DFT results

1. BaSmFe₂O₅ (space group P4/mmm, tetragonal): r²SCAN+U (remark: has imaginary modes) minimum phonon frequency (negative if imaginary) -424 1/cm, upper limit of the phonon spectrum 670 1/cm, highest longitudinal-optic mode frequency at the Brillouin zone centre 620 1/cm